DFT results

first intermediate in the aqueous cleavage of the Ga-O bond of Ga(OH)2(H2O)-OIn(OH)2(H2O) (a cluster model of an oxide of In, Ga, Zn or Sn, such as IGZO or ITO) by oxalic acid, 3 further explicit waters, etchant at 1 mol/L, a path on which the metal first binds the new group; at this point: with the bond whole and a new group other than water on the metal
functional: ωB97M-V/SMD//B3LYP-D4
Ga-O Wiberg bond order (bond to the leaving group): 0.42
intrinsic atomic orbital charge on the central Ga: 1.32 e
intrinsic atomic orbital charge on the leaving O: -0.83 e

first intermediate in the aqueous cleavage of the Ga-O bond of Ga(OH)2(H2O)-OGa(OH)2(H2O) (a cluster model of Ga2O3) by H2O2 (keeping its O-O bond), 3 further explicit waters, etchant at 1 mol/L, a path on which the metal first binds the new group; at this point: with the bond whole and a new group other than water on the metal
functional: ωB97M-V/SMD//B3LYP-D4
Ga-O Wiberg bond order (bond to the leaving group): 0.54
intrinsic atomic orbital charge on the central Ga: 1.40 e
intrinsic atomic orbital charge on the leaving O: -0.83 e